Calculated properties

| Crystal | Case | Functional | Remark | Reaction energy (electronic) [eV] | Gibbs free energy of reaction at 200 °C and 1 bar partial pressure of each gas [eV] | Gibbs free energy of reaction at 300 °C and 1 bar partial pressure of each gas [eV] | Gibbs free energy of reaction at 400 °C and 1 bar partial pressure of each gas [eV] |
|---|---|---|---|---|---|---|---|
| reaction 2 Zn(C2H5)2(g) + MoO2I2(g) → Mo(s) + 2 Zn(C2H5)I(g) + C2H4(g) + 2 CO(g) + 3 H2(g) | - | rev-vdW-DF2 | this method missed its lab check, putting depositions too far uphill | 3.11 | -0.75 | -1.41 | -2.07 |
| reaction Ru(cymene)(chd)(g) + CH3OH(g) + 33/2 O2(g) → Ru(s) + 17 CO2(g) + 13 H2(g) | chd: 1,3-cyclohexadiene, cymene: p-cymene | rev-vdW-DF2 | this method missed its lab check, putting depositions too far uphill | -63.37 | -71.61 | -72.91 | -74.26 |